Crystal & System & Method & Remark & Thermodynamic energy threshold E_thr at 0 K [eV] \\
\hline
the gas-phase dissociative ionization e⁻ + WSF4 → WSF3 + F⁺ + 2 e⁻ & - & PBE0-D3(BJ)//ωB97X-D3(BJ) & not checked against measurements & 22.73 \\
ionizing collision of an electron with a free SiH2BrI molecule producing SiH2Br + I⁺ + 2e & - & CCSD(T)//ωB97X-D3(BJ) & not checked against measurements & 13.33 \\
gas-phase dissociative electron attachment e⁻ + Si(NMe2) → Si + NMe2⁻ & - & r2SCAN-D4//ωB97X-D3(BJ) & not checked against measurements & 3.40 \\
reaction MoH2Cl3(g) + e⁻ → MoH2Cl2⁻(g) + Cl(g) & - & r2SCAN-D4//ωB97X-D3(BJ) & not checked against measurements & 1.11 \\
gas-phase dissociative ionization e⁻ + TiCpH3 → TiH3 + Cp⁺ + 2 e⁻ & - & ωB97M-V//ωB97X-D3(BJ) & not checked against measurements; unsure, as CCSD(T) disagrees & 12.12 \\
reaction WO2H2(g) + e⁻ → WO2H(g) + H⁻(g) & - & ωB97M-V//ωB97X-D3(BJ) & not checked against measurements & 2.67 \\
gas-phase dissociative ionization e⁻ + Ru(C6H6)(chd) → Ru(chd) + C6H6⁺ + 2 e⁻ & chd: 1,3-cyclohexadiene & PBE0-D3(BJ)//ωB97X-D3(BJ) & not checked against measurements & 12.09 \\
gas-phase dissociative ionization e⁻ + SnCl3(OtBu) → SnCl3 + OtBu⁺ (rearranged) + 2 e⁻ & - & B2GP-PLYP-D3(BJ)//ωB97X-D3(BJ) & not checked against measurements & 9.09 \\
gas-phase dissociative electron attachment e⁻ + SiH2(PMe3) → SiH(PMe3) + H⁻ & - & B2GP-PLYP-D3(BJ)//ωB97X-D3(BJ) & not checked against measurements & 2.64 \\
gas-phase ion-pair formation e⁻ + HfCl2(OEt) → HfCl2⁻ + OEt⁺ (rearranged) + e⁻ & - & PBE0-D3(BJ)//ωB97X-D3(BJ) & not checked against measurements & 10.30 \\
the gas-phase dissociative electron attachment e⁻ + CHBr2 → CHBr + Br⁻ & - & B2GP-PLYP-D3(BJ)//ωB97X-D3(BJ) & not checked against measurements; a ground state's spin is unsure & -0.19 \\
gas-phase ion-pair formation e⁻ + AlCl2(hfac) → AlCl(hfac)⁺ + Cl⁻ + e⁻ & hfac: hexafluoroacetylacetonato & ωB97M-V//ωB97X-D3(BJ) & not checked against measurements & 8.23 \\
gas-phase DEA channel TaO(OH)2 + e⁻ → TaO(OH)⁻ + OH & - & PBE0-D3(BJ)//ωB97X-D3(BJ) & not checked against measurements & 4.36 \\
reaction TeF3(g) + e⁻ → TeF2(g) + F⁻(g) & - & B2GP-PLYP-D3(BJ)//ωB97X-D3(BJ) & not checked against measurements & -0.12 \\
gas-phase dissociative ionization e⁻ + MgCl(NHMe) → MgCl⁺ + NHMe + 2 e⁻ & - & B2GP-PLYP-D3(BJ)//ωB97X-D3(BJ) & not checked against measurements & 10.85 \\
the gas-phase dissociative ionization e⁻ + InMe(NEt2) → In(NEt2)⁺ + CH3 + 2 e⁻ & - & PBE0-D3(BJ)//ωB97X-D3(BJ) & not checked against measurements & 7.39 \\